When Zr₃Pd₅ intermetallic (space group No. 123) is calculated with r2SCAN, the C33 is 264.1 GPa, the C44 is 46.92 GPa, the Poisson's ratio ν_H in the Hill approximation is 0.359, the longitudinal wave velocity of the polycrystalline aggregate is 4.881 km s⁻¹, the transverse wave speed c_T in a polycrystalline solid is 2.287 km s⁻¹ and the Debye temperature from elastic constants is 294.8 K.